We ran LDA on a molybdenum dopant on a titanium site (Mo<sub>Ti</sub>) in full-Heusler Co<sub>2</sub>SnTi (25% Mo) and found that its density of states N(E) averaged over approximately E<sub>F</sub> ± 0.4 eV is 0.948 states/eV per atom, its spin polarization around the Fermi energy is -18.61 %, its net spin magnetisation per cell is 7.337 μB and its largest atomic spin magnetic moment is 0.822 μB.

We ran r2SCAN on Al<sub>4</sub>As<sub>2</sub>GaSb<sub>3</sub> [I-4m2, no. 119] (remark: doubtful) and found that its electron effective mass m* is 0.25 m_0.